Simulation summary

When CaCu4MgO8 (I-4) is calculated with GGA-PBEsol, the calculated bandgap energy is 0.62 eV. We ran HSEsol on CuPN2 (I-42d) and found that its calculated bandgap energy is 3.25 eV. We ran HSE on Hf1 K2 S3 (Cmc2_1) and found that its calculated bandgap energy is 2.92 eV. When Re3 Si4 Ta2 (P2_1/c) is calculated with r²SCAN, the calculated bandgap energy is 0.00 eV. When copper(I) telluride (P-3m1) is calculated with HSE, the calculated bandgap energy is 0.52 eV. In experiments on Cu2Te (phase not stated), the optical gap is 1.04 eV (optical). We ran r²SCAN on Ce1 Cl1 N1 (P4/nmm) and found that its calculated bandgap energy is 1.54 eV. When Ag1 F4 Lu1 (P3) is calculated with HSE, the calculated bandgap energy is 4.54 eV. We ran GGA-PBE on gadolinium monotelluride (Fm-3m) and found that its calculated bandgap energy is 0.00 eV. Experimentally, it has a band gap of 0 eV (cubic, metallic, no gap).